First-principles data

vdW-DF-cx gives hexagonal NbSe₂ (niobium diselenide) (P6₃/mmc, No. 194) (ε_[1-100] = -1.5%, uniaxial) a density of states within about 0.4 eV of the Fermi level of 0.620 states/eV per atom.

TASK gives orthorhombic Ta₅WSi₈ (Amm2, No. 38) a density of states within about 0.4 eV of the Fermi level of 0.352 states/eV per atom.

GFN1-xTB (tight binding) predicts that monoclinic ordered Ge₁.₂₅Si₁.₇₅C (Pm, No. 6) has a density of states within about 0.4 eV of the Fermi level of 0.081 states/eV per atom.

DFT (PBEsol) gives monoclinic Y₄GeBiSe₂ (P2/m, No. 10) a density of states within about 0.4 eV of the Fermi level of 0.285 states/eV per atom.

DFT (PBEsol) predicts that trigonal MgRhF₆ (P-3, No. 147) has a density of states within about 0.4 eV of the Fermi level of 0.944 states/eV per atom, a spin polarisation near the Fermi level of -16.25 % and a largest spin moment on one atom of 0.428 μB.

DFT (PBEsol) gives CrAl2 (Pnma) (no spin) a density of states within about 0.4 eV of the Fermi level of 0.937 states/eV per atom and an energy relative to the ferromagnetic start of 132.8 meV per Cr atom.

DFT-LDA predicts that trigonal Nb₃MoSe₂Te₆ (P3m1, No. 156) (ε_[1-100] = -0.5%, uniaxial) has a density of states within about 0.4 eV of the Fermi level of 0.677 states/eV per atom.

WC gives orthorhombic Cu₂ZnGeSTe₃ (Amm2, No. 38) (at 6 gigapascals) a density of states within about 0.4 eV of the Fermi level of 0.297 states/eV per atom.

r2SCAN meta-GGA predicts that Ru2Ir9Co (P4/mmm) (+0.5% biaxial strain in the (100) plane) has a density of states within about 0.4 eV of the Fermi level of 0.905 states/eV per atom and a spin polarisation near the Fermi level of -2.48 %.

DFT (PBEsol) gives GdScCu4 (Pmma) a density of states within about 0.4 eV of the Fermi level of 0.724 states/eV per atom, a spin polarisation near the Fermi level of -6.49 %, a largest spin moment on one atom of 7.009 μB and an energy relative to the Pmna order of -6.791 meV/atom.

HSE06+D3(BJ) predicts that trigonal ordered ZrS₀.₅Se₁.₂₅Te₀.₂₅ (P3m1, No. 156) has a density of states within about 0.4 eV of the Fermi level of 0.141 states/eV per atom.

r2SCAN meta-GGA predicts that InGa6N4As3 (R3m) (-1% biaxial strain in the (0001) plane) has a density of states within about 0.4 eV of the Fermi level of 0.095 states/eV per atom, an energy relative to the unstrained cell of 2.318 meV/atom and a mean in-plane stress, positive in tension of -2.200 GPa.

DFT (PBEsol) gives monoclinic Sc₆Mn₃AlGa₂C₃ (C2/m, No. 12) a density of states within about 0.4 eV of the Fermi level of 0.453 states/eV per atom.

DFT (PBEsol) gives tetragonal Mn₂Cu₉Sb (P4/mmm, No. 123) (at 4.5 gigapascals) a density of states within about 0.4 eV of the Fermi level of 0.540 states/eV per atom, a spin polarisation near the Fermi level of -45.30 % and a largest spin moment on one atom of 3.591 μB.

vdW-DF-cx gives orthorhombic ordered Zr₀.₅Ti₀.₅MoSi (Pmn2₁, No. 31) a density of states within about 0.4 eV of the Fermi level of 0.518 states/eV per atom.

r²SCAN+rVV10 predicts that orthorhombic Nb₄WCr₃N₄ (Amm2, No. 38) (ε_[100] = -0.5%, uniaxial) has a density of states within about 0.4 eV of the Fermi level of 0.346 states/eV per atom.

DFT (PBEsol) gives tetragonal Sr₂PtAuGa₁₂ (I4/mmm, No. 139) (biaxially strained by +3% in the (100) plane) a density of states within about 0.4 eV of the Fermi level of 0.298 states/eV per atom, an energy relative to the unstrained cell of 11.62 meV/atom and a mean in-plane stress, positive in tension of 3.204 GPa.

MS1 gives rhombohedral Au₄In₃Sn₃Sb₂ (R3m, No. 160) a density of states within about 0.4 eV of the Fermi level of 0.415 states/eV per atom.

HISS predicts that trigonal HfNbS₄ (P-3m1, No. 164) (ε_[1-100] = +2.4%, uniaxial) has a density of states within about 0.4 eV of the Fermi level of 0.283 states/eV per atom.

HSE06 hybrid DFT gives monoclinic WCr₁₀ (C2/m, No. 12) (+1% (010) biaxial strain, out-of-plane dimension fixed) a density of states within about 0.4 eV of the Fermi level of 0.441 states/eV per atom, an energy relative to the unstrained cell of 4.954 meV/atom and a mean in-plane stress, positive in tension of 6.701 GPa.

DFT (PBEsol) gives orthorhombic Fe₆Co₂Pt₃Ni (Amm2, No. 38) (biaxially strained by +0.75% in the (100) plane) a density of states within about 0.4 eV of the Fermi level of 1.028 states/eV per atom, a spin polarisation near the Fermi level of -30.17 %, a largest spin moment on one atom of 2.742 μB and a mean in-plane stress, positive in tension of 1.376 GPa.

r2SCAN meta-GGA gives monoclinic Fe₂Pd₈Ni (C2/m, No. 12) a density of states within about 0.4 eV of the Fermi level of 0.766 states/eV per atom, a spin polarisation near the Fermi level of -55.66 % and a largest spin moment on one atom of 3.457 μB.

r²SCAN+SOC predicts that monoclinic AgAu₇CuSn₂ (Cm, No. 8) (ε_[100] = -2.25%, uniaxial) has a density of states within about 0.4 eV of the Fermi level of 0.306 states/eV per atom.

DFT (PBEsol) predicts that orthorhombic Pt₂Ag₅Au₅ (Pmmm, No. 47) (+2% uniaxial deformation along [010], cell otherwise fixed) has a density of states within about 0.4 eV of the Fermi level of 0.386 states/eV per atom, an energy relative to the unstrained cell of 3.968 meV/atom and a uniaxial stress, positive in tension of 3.732 GPa.